First-principles data

amorphous TiO<sub>2</sub> with 4.1×10¹⁴ OH/cm², reaction O-H* + MoCl5 → O-MoCl4* + HCl at a full inhibitor layer of bis(dimethylamino)dimethylsilane (bound by SiMe2(NMe2)2 + H* → SiC4H12N* + C2H7N; 2.0 per nm²), 1.46 nm² cell, gas at 10 Pa; transition-state theory on HSE06-D3(BJ)//r²SCAN+rVV10 (remark: not checked against measurements; its electronic state is in doubt; one patch of a glass that a learned potential made; with estimated vibrations); log10 of the reverse rate constant in s⁻¹ (400 °C) 7.7; log10 of the reaction probability per collision (400 °C) -2.1
isolated neutral B–Sr atom pair, lowest electronic state found, the interaction energy over the bare nuclei's repulsion; scalar-relativistic r²SCAN (remark: not checked against measurements); screening function (0.125 Å apart) 0.410; screening function (0.15 Å apart) 0.355; screening function (0.2 Å apart) 0.274; screening function (0.25 Å apart) 0.221; screening function (0.3 Å apart) 0.182; screening function (0.35 Å apart) 0.149
Ga<sub>2</sub>InAu<sub>2</sub> in P6<sub>3</sub>/mmc, #194, r2SCAN structure; HSE06 + Boltzmann transport with a constant mean free path (remark: the same calculation in r2SCAN missed its lab check); ordinary weak-field Hall coefficient at 295 K (negative if electron-like) (field along a) 0.477 ×10⁻¹⁰ m³/C; ordinary weak-field Hall coefficient at 295 K (negative if electron-like) (field along c) 0.479 ×10⁻¹⁰ m³/C; ordinary weak-field Hall coefficient at 295 K (negative if electron-like) (averaged over directions) 0.478 ×10⁻¹⁰ m³/C
ZrAl<sub>3</sub> in I4/mmm, #139, magnesium incorporated on the aluminum sublattice (MgAl), the 4c Al site, D023 structure; DFT-PBEsol (remark: not checked against measurements); formation energy relative to that of Mg's most stable site (extreme Al-rich limit, where a native defect costs no energy) 1.17 eV; formation energy relative to that of Mg's most stable site (extreme Zr-rich limit, where a native defect costs no energy) 0.16 eV; formation energy relative to that of Mg's most stable site (chemical potentials midway between their two extremes) 0.16 eV